We ran transition-state theory on optB88-vdW//r²SCAN+rVV10 on the reaction MoOF4 → MoOF3* + F* at a full inhibitor layer of bis(dimethylamino)dimethylsilane (bound by SiMe2(NMe2)2 + H* → SiC4H12N* + C2H7N; 2.1 per nm²) on amorphous SiO2 with 4.1 OH/nm² (cell footprint 1.45 nm², gas pressure set to 10 Pa) (remark: not checked against measurements; a product has no bond to the surface, and might desorb; from a constrained structure, not a true saddle; one patch of a glass that a learned potential made; the product can fall back, so it assumes a further step that takes 1 s; the slab has a lower form; with estimated vibrations) and found that its lg(r_net / s⁻¹) per site, competing pathways excluded, T = 250 °C is -6.9, its lg(r_net / s⁻¹) per site, competing pathways excluded, T = 400 °C is -8.0 and its lg(r_net / s⁻¹) per site, competing pathways excluded, T = 550 °C is -9.0.
We ran transition-state theory on optB88-vdW//r²SCAN+rVV10 on the reaction CF3COOH → C2OF3* + O* + H* (in which further bonds part too) on bare W(110) (1.13 nm² cell, gas at 10 Pa) (remark: r2SCAN+rVV10 missed its lab check on sticking probabilities; other bonds change too) and found that its lg(r_net / s⁻¹) per site, competing pathways excluded, T = 150 °C is 4.4, its lg(r_net / s⁻¹) per site, competing pathways excluded, T = 250 °C is 4.3, its lg(r_net / s⁻¹) per site, competing pathways excluded, T = 350 °C is 4.3 and its lg(r_net / s⁻¹) per site, competing pathways excluded, T = 450 °C is 4.3.
When the reaction benzotriazole → C6H4N3* + H* (by C-H scission) on bare Mo(110) surface (cell footprint 1.12 nm², gas pressure set to 10 Pa) is calculated with transition-state theory on rev-vdW-DF2//r²SCAN+rVV10 (remark: this method missed its lab check on sticking probabilities; assumes that the H is carried off; with estimated vibrations), the lg(r_net / s⁻¹) per site, competing pathways excluded, T = 150 °C is 4.3, the lg(r_net / s⁻¹) per site, competing pathways excluded, T = 250 °C is 4.3, the lg(r_net / s⁻¹) per site, competing pathways excluded, T = 350 °C is 4.3 and the lg(r_net / s⁻¹) per site, competing pathways excluded, T = 450 °C is 4.3.
When the reaction [C6H6N]* + HfCl4 → Cl* + [C6H6N]HfCl3 at a full inhibitor layer of aniline (bound by aniline + OH* → C6H6N* + H2O; 3.9 per nm²), less one molecule per cell, on amorphous Ta2O5 with 4.7 OH/nm² (cell footprint 1.27 nm², gas pressure set to 10 Pa) is calculated with transition-state theory on HSE06-D3(BJ)//r²SCAN+rVV10 (remark: not checked against measurements; in the adsorbed product the ligand only bridges to the surface; no saddle was found; one patch of a glass that a learned potential made; the product can fall back, so it assumes a further step that takes 1 s; the products lie above the transition state; the slab has a lower form; with estimated vibrations), the lg(r_net / s⁻¹) per site, competing pathways excluded, T = 150 °C is -3.2, the lg(r_net / s⁻¹) per site, competing pathways excluded, T = 250 °C is -2.5 and the lg(r_net / s⁻¹) per site, competing pathways excluded, T = 350 °C is -1.2.
When the reaction O-H* + MoO2Cl2 → O-MoO2Cl* + HCl at a full inhibitor layer of CF3C2H4SH (bound by CF3C2H4SH + OH* → C3H4SF3* + H2O; 2.7 per nm²) on amorphous Al2O3 with 7.2 OH/nm² (cell footprint 1.11 nm², gas pressure set to 10 Pa) is calculated with transition-state theory on optB88-vdW//r²SCAN+rVV10 (remark: not checked against measurements; an unconfirmed saddle; one patch of a glass that a learned potential made; the separated products may be too high; the slab has a lower form; with estimated vibrations), the lg(r_net / s⁻¹) per site, competing pathways excluded, T = 250 °C is -0.7, the lg(r_net / s⁻¹) per site, competing pathways excluded, T = 400 °C is -0.5 and the lg(r_net / s⁻¹) per site, competing pathways excluded, T = 550 °C is -0.4.
When the reaction [C6H6N]* + Hf(OtBu)4 → OtBu* + [C6H6N]Hf(OtBu)3 (Hf(OtBu)4 = tetrakis(tert-butoxo)hafnium) at a full inhibitor layer of aniline (bound by aniline + OH* → C6H6N* + H2O; 4.2 per nm²), less one molecule per cell, on amorphous HfO2 with 6.7 OH per nm² (1.19 nm² cell, gas at 10 Pa) is calculated with transition-state theory on rev-vdW-DF2//r²SCAN+rVV10 (remark: not checked against measurements; an unconfirmed saddle; crowded by its periodic images; one patch of a glass that a learned potential made; with estimated vibrations), the lg(r_net / s⁻¹) per site, competing pathways excluded, T = 150 °C is -20.6, the lg(r_net / s⁻¹) per site, competing pathways excluded, T = 250 °C is -17.8 and the lg(r_net / s⁻¹) per site, competing pathways excluded, T = 350 °C is -16.0.
When the reaction AlMe2(OiPr) → AlMe(OiPr)* + Me* (AlMe2(OiPr) = isopropoxodimethylaluminium) at a full inhibitor layer of acetic acid (bound by AcOH → C2H3O2* + ½ H2; 7.6 per nm²), less one molecule per cell, on bare Ru(0001) surface (cell footprint 1.57 nm², gas pressure set to 10 Pa) is calculated with transition-state theory on r²SCAN+rVV10 (remark: not checked against measurements; from a constrained structure, not a true saddle; the product can fall back, so it assumes a further step that takes 1 s; with estimated vibrations), the lg(r_net / s⁻¹) per site, competing pathways excluded, T = 150 °C is 2.0, the lg(r_net / s⁻¹) per site, competing pathways excluded, T = 250 °C is 1.1 and the lg(r_net / s⁻¹) per site, competing pathways excluded, T = 350 °C is -0.5.
When the reaction MoCl5 → MoCl4* + Cl* at a full inhibitor layer of acetylacetone (enol) (bound by Hacac + OH* → C5H7O2* + H2O; 2.8 per nm²), less one molecule per cell, on native oxide of Co metal (wurtzite CoO(0001) model, 5.7 bridging OH groups per nm²) (cell footprint 1.40 nm², gas pressure set to 10 Pa) is calculated with transition-state theory on optB88-vdW//r²SCAN+rVV10 (remark: not checked against measurements; a product has no bond to the surface, and might desorb; a surface atom is drawn up, over an unknown barrier; its electronic state is in doubt; the product can fall back, so it assumes a further step that takes 1 s; this method nearly closes the oxide's gap; with estimated vibrations), the lg(r_net / s⁻¹) per site, competing pathways excluded, T = 250 °C is -8.4, the lg(r_net / s⁻¹) per site, competing pathways excluded, T = 400 °C is -6.4 and the lg(r_net / s⁻¹) per site, competing pathways excluded, T = 550 °C is -5.1.
When the reaction N-H* + ZrCp(NMe2)3 → N-Zr(C5H5)(NMe2)2* + HNMe2 (ZrCp(NMe2)3 = (cyclopentadienyl)tris(dimethylamido)zirconium) on amorphous Si3N4 film surface with NH2 and NH site densities of 4.3 and 4.3 nm⁻², respectively (cell footprint 1.16 nm², gas pressure set to 10 Pa) is calculated with transition-state theory on optB88-vdW//r²SCAN+rVV10 (remark: r2SCAN+rVV10 missed its lab check on sticking probabilities; its edge-sharing tetrahedra may be unusually reactive; one patch of a glass that a learned potential made; the slab has a lower form), the lg(r_net / s⁻¹) per site, competing pathways excluded, T = 150 °C is 4.0, the lg(r_net / s⁻¹) per site, competing pathways excluded, T = 250 °C is 2.8, the lg(r_net / s⁻¹) per site, competing pathways excluded, T = 350 °C is 1.7 and the lg(r_net / s⁻¹) per site, competing pathways excluded, T = 450 °C is 0.9.
When the reaction HfCp(NMe2)3 → C11H22HfN3* + H* (by C-H scission; HfCp(NMe2)3 = (cyclopentadienyl)tris(dimethylamido)hafnium) at a full inhibitor layer of CF3COOH (bound by CF3COOH → C2O2F3* + ½ H2; 6.1 per nm²) on bare Cu(111) surface (cell footprint 1.48 nm², gas pressure set to 10 Pa) is calculated with transition-state theory on optB88-vdW//r²SCAN+rVV10 (remark: not checked against measurements; a higher saddle may lie on the way; a surface atom is drawn up, over an unknown barrier; an unconfirmed saddle; assumes that the H is carried off; the adsorbed precursor is ionized, so this holds only at about one per cell; the inhibitors move aside, over an unknown barrier; with estimated vibrations), the lg(r_net / s⁻¹) per site, competing pathways excluded, T = 150 °C is -16.5, the lg(r_net / s⁻¹) per site, competing pathways excluded, T = 250 °C is -13.7 and the lg(r_net / s⁻¹) per site, competing pathways excluded, T = 350 °C is -11.9.
When the reaction O-H* + Mo(NtBu)2(NMe2)2 → O-Mo(NtBu)(NHtBu)(NMe2)2* (Mo(NtBu)2(NMe2)2 = bis(tert-butylimido)bis(dimethylamido)molybdenum) on hydroxylated monoclinic ZrO2 (-111) surface with a bridging OH density of 4.5 nm⁻² (cell footprint 1.33 nm², gas pressure set to 10 Pa) is calculated with transition-state theory on ωB97M-V//r²SCAN+rVV10 (remark: r2SCAN+rVV10 missed its lab check on sticking probabilities; includes a rearrangement of the surface; the product can fall back, so it assumes a further step that takes 1 s; the product is barely a minimum), the lg(r_net / s⁻¹) per site, competing pathways excluded, T = 150 °C is -5.8, the lg(r_net / s⁻¹) per site, competing pathways excluded, T = 250 °C is -4.8, the lg(r_net / s⁻¹) per site, competing pathways excluded, T = 350 °C is -5.7 and the lg(r_net / s⁻¹) per site, competing pathways excluded, T = 450 °C is -7.8.
We ran transition-state theory on r²SCAN+rVV10 on the reaction [C5H6O2]H* + MoCl5 → [C5H6O2]MoCl4* + HCl at a full inhibitor layer of acetylacetone (enol) (bound by Hacac → C5H7O2* + ½ H2; 2.4 per nm²) on bare Pt(111) (1.67 nm² cell, gas at 10 Pa) (remark: not checked against measurements; with estimated vibrations) and found that its lg(r_net / s⁻¹) per site, competing pathways excluded, T = 250 °C is 1.7, its lg(r_net / s⁻¹) per site, competing pathways excluded, T = 400 °C is 1.1 and its lg(r_net / s⁻¹) per site, competing pathways excluded, T = 550 °C is 0.7.
We ran transition-state theory on r²SCAN+rVV10 on the reaction O-H* + Ru(acac)3 → O-Ru(acac)2* + Hacac (Ru(acac)3 = tris(acetylacetonato)ruthenium) on amorphous TiO2 with 4.1 OH/nm² (cell footprint 1.46 nm², gas pressure set to 10 Pa) (remark: this method missed its lab check on sticking probabilities; a lower, reacted state exists; an upper limit; one patch of a glass that a learned potential made; the saddle covers only part of the step) and found that its lg(r_net / s⁻¹) per site, competing pathways excluded, T = 150 °C is -1.6, its lg(r_net / s⁻¹) per site, competing pathways excluded, T = 250 °C is -1.7, its lg(r_net / s⁻¹) per site, competing pathways excluded, T = 350 °C is -2.1 and its lg(r_net / s⁻¹) per site, competing pathways excluded, T = 450 °C is -2.4.
We ran transition-state theory on ωB97M-V//r²SCAN+rVV10 on the reaction O-H* + RuO4 → O* and (RuO4·H)* on amorphous MoO3 with an OH density of 4.1 nm⁻², as a model of native Mo oxide (cell footprint 1.46 nm², gas pressure set to 10 Pa) (remark: r2SCAN+rVV10 missed its lab check on sticking probabilities; a lower path may exist; its electronic state is in doubt; one patch of a glass that a learned potential made; the product can fall back, so it assumes a further step that takes 1 s; with estimated vibrations) and found that its lg(r_net / s⁻¹) per site, competing pathways excluded, T = 150 °C is -19.2, its lg(r_net / s⁻¹) per site, competing pathways excluded, T = 250 °C is -17.7, its lg(r_net / s⁻¹) per site, competing pathways excluded, T = 350 °C is -16.7 and its lg(r_net / s⁻¹) per site, competing pathways excluded, T = 450 °C is -16.0.
We ran transition-state theory on optB88-vdW//r²SCAN+rVV10 on the reaction MoCl5 → MoCl5* (between the inhibitors) at a full inhibitor layer of acetic acid (bound by AcOH → C2H3O2* + ½ H2; 6.8 per nm²), less one molecule per cell, on bare Co(0001) surface (cell footprint 1.47 nm², gas pressure set to 10 Pa) (remark: not checked against measurements; from a constrained structure, not a true saddle; other bonds change too; the adsorbed precursor is ionized, so this holds only at about one per cell; the inhibitors move aside, over an unknown barrier; the product can fall back, so it assumes a further step that takes 1 s; the top may be a constrained point on the way into the layer; with estimated vibrations) and found that its lg(r_net / s⁻¹) per site, competing pathways excluded, T = 250 °C is 4.1, its lg(r_net / s⁻¹) per site, competing pathways excluded, T = 400 °C is 3.1 and its lg(r_net / s⁻¹) per site, competing pathways excluded, T = 550 °C is 0.1.
When the reaction AlMe2(OiPr) → C5H12AlO* + H* (by C-H scission, on the surface's metal atoms; AlMe2(OiPr) = isopropoxodimethylaluminium) on bare (100) face of TiN (cell footprint 1.16 nm², gas pressure set to 10 Pa) is calculated with transition-state theory on r²SCAN+rVV10 (remark: this method missed its lab check on sticking probabilities; assumes that the H is carried off), the lg(r_net / s⁻¹) per site, competing pathways excluded, T = 150 °C is -8.9, the lg(r_net / s⁻¹) per site, competing pathways excluded, T = 250 °C is -4.8, the lg(r_net / s⁻¹) per site, competing pathways excluded, T = 350 °C is -2.0 and the lg(r_net / s⁻¹) per site, competing pathways excluded, T = 450 °C is 0.0.